Task: estimate the HSE result for YZr2Al in #123 (fixed ScZr2Al cell).
Answer: min. optical phonon freq. at Γ (imag. as negative) 151.8 1/cm

Task: estimate the HSE result for Al3BP4 in R3m.
Answer: computed lowest direct bandgap 1.946 eV

Q: What does WC give for Cu3Au-type VIr3 (+3% strain applied along the [001] axis)?
A: The min. optical phonon freq. at Γ (imag. as negative) is 97.49 1/cm.

Task: estimate the r²SCAN+D3(BJ) result for TaNbCSe2 in #156.
Answer: min. optical phonon freq. at Γ (imag. as negative) 107.2 1/cm

Q: What does PET-OMAD-S (machine-learned potential) give for ordered Zr0.75Ti0.25S2 in #1?
A: The maximum zone-centre vibrational frequency of the computational cell is 390.3 1/cm and the energy relative to the composition-weighted average of TiS2 and ZrS2 in their P21/c forms is 11.98 meV/atom.

Q: What does LDA give for VNi6Bi in #123 (-1% equibiaxial strain in (001))?
A: The strain-induced change in total energy is 1.912 meV/atom and the avg. in-plane stress (+ = tension) is -2.769 GPa.

Q: What does PET-MAD-S 1.6 (machine-learned potential) give for V2W3N5 in P-6m2?
A: The bulk modulus B is 314 GPa.

Q: What does PBEsol+DMFT give for Ir2Rh3Al5 in #123?
A: The largest screened d-shell local moment in the paramagnetic phase is 0.054 μ_B, the largest instantaneous d-shell magnetic moment is 1.115 μ_B and the mass enhancement m*/m is 1.060.